Task: estimate the PBE0-D3(BJ) result for the gas-phase reaction Mo(iPr)Cl5 → MoCl5 + iPr.
Answer: bond dissociation enthalpy at 298 K 45.4 kJ mol⁻¹ and ΔrS(298 K, 1 bar) 204 J/(mol K)

Q: What does HISS give for oxygen vacancy in amorphous indium–gallium–zinc oxide (In:Ga:Zn atomic ratio 1:2:1) (model 8 (171 atoms/cell)) (remark: a learned potential made the glass; not checked against measurements; corrected for the glass's own relaxation)?
A: The thermodynamic (+2/0) level measured downwards from the conduction band minimum, with the site optimized separately for each charge state is 0.47 eV.